Calculated properties

Formula; Functional; Remark; Result; expt.
MoSi2(110)–ML MoS2 interface; r2SCAN+rVV10 with HSE06 band edges; this method failed a lab check: a barrier's change between two contacts, against spectra; "electron barrier 0.436 eV; hole barrier 1.64 eV"; -
amorphous Al0.7Sc0.3O1.5 on 4H-SiC; r2SCAN with hybrid band edges; "a learned potential made the glass; this method failed a lab check: barrier for electrons"; electron barrier 1.16 eV; -
interface between SrGe and Si(110); r2SCAN with HSE06 band edges; -; "electron barrier 0.539 eV; hole barrier 0.580 eV"; -
orthorhombic Ru4Si3(001) on tetragonal Th2N2Te(102); r2SCAN+rVV10 with HSE06 band edges; this method failed a lab check: a barrier's change between two metals on one substrate; "electron barrier 1.36 eV; hole barrier 0.690 eV"; -
hexagonal Pd2Si(10-10) on monoclinic HgCdO2(100); r2SCAN+rVV10 with HSE06 band edges; this method failed a lab check: a barrier's change between two metals on one substrate; "electron barrier 0.375 eV; hole barrier 1.48 eV"; -
cubic ScSb(100) on cubic SrS(100); r2SCAN+rVV10 with HSE06 band edges; this method failed a lab check: a barrier's change between two metals on one substrate; "electron barrier 0.609 eV; hole barrier 2.81 eV"; -
cubic HfRu(111) on cubic C(111), lattice match 4; r2SCAN+rVV10 with HSE06 band edges; this method failed a lab check: a barrier's change between two metals on one substrate; "electron barrier 4.11 eV; hole barrier 1.19 eV"; -
delafossite PtCoO2(01-12) on tetragonal AgInS2(101); r2SCAN+rVV10 with HSE06 band edges; this method failed a lab check: a barrier's change between two metals on one substrate; "electron barrier -0.218 eV; hole barrier 1.67 eV"; -
fcc Cu(100) on orthorhombic ZnSiN2(010); r2SCAN+rVV10 with HSE06 band edges; this method failed a lab check: a barrier's change between two metals on one substrate; "electron barrier 2.40 eV; hole barrier 2.48 eV"; -
cubic Fe(110) on orthorhombic ZnSiN2(010); r2SCAN+rVV10 with HSE06 band edges; this method failed a lab check: a barrier's change between two metals on one substrate; "electron barrier 2.09 eV; hole barrier 2.78 eV"; -
Sc(10-10)–ML WSe2 interface; r2SCAN+rVV10 with HSE06 band edges; "the sheet didn't stay whole; this method failed a lab check: a barrier's change between two contacts, against spectra"; "electron barrier 0.830 eV; hole barrier 0.919 eV"; -
fcc Al(100) on cubic BaTe(100); r2SCAN+rVV10 with HSE06 band edges; this method failed a lab check: a barrier's change between two metals on one substrate; "electron barrier 0.674 eV; hole barrier 1.37 eV"; -
LaSi2 on ZnS(001); r2SCAN with HSE06 band edges; "this method failed a lab check: a barrier's change between two contacts on one III–V crystal; this method failed a lab check: a barrier's change between two nitrides or other such compounds on Si or Ge"; "electron barrier 0.676 eV; hole barrier 2.68 eV"; -
bcc W(110) on rhombohedral Al2O3(01-12); r2SCAN+rVV10 with HSE06 band edges; this method failed a lab check: a barrier's change between two metals on one substrate; "electron barrier 3.66 eV; hole barrier 4.54 eV"; W on Al2O3: Schottky barrier for electrons 3.9 eV (film, STM hot-electron injection)
body-centered tetragonal In(101) on fluorite-type HgF2(111); r2SCAN+rVV10 with HSE06 band edges; this method failed a lab check: a barrier's change between two metals on one substrate; "electron barrier -0.240 eV; hole barrier 2.73 eV"; -
hexagonal Tm(0001) on hexagonal AlN(10-10), lattice match 3; r2SCAN+rVV10 with HSE06 band edges; "this method failed a lab check: a barrier's change between two metals on one substrate; 4f levels left out"; "electron barrier 2.09 eV; hole barrier 3.55 eV"; -